Calculated properties

Q: What does B3LYP-D4/C-PCM with 12 explicit outer waters give for the [As(C2H4NO2)2(OH)] species in an aqueous medium (seesaw, singlet, ligand bound by 2 amine N and 1 carboxyl O; ligand, in any protonation state: glycinate) (remark: a species may have a lower form)?
A: The mean bond length from As to the ligand's carboxyl O is 1.901 Å, the mean bond length from As to the ligand's amine N is 2.216 Å, the mean bond length from As to hydroxide is 1.782 Å, the number of hydrogen bonds donated to the outer waters is 2 and the number of hydrogen bonds accepted from the outer waters is 6.